First-principles data

Crystal  System  Method  Remark  Spacing between cation layers 7 and 8 (counted from the polarization's positive face) [Å]
substrate-free Hf0.5Zr0.5O2 film with a thickness of 8 cation layers, cut parallel to the (011) plane of the polar Pca21 crystal  P ∥ c, alternating Hf/Zr planes, unpassivated  r2SCAN+rVV10  not checked against measurements; it may have no barrier to the lower form; only metastable  1.448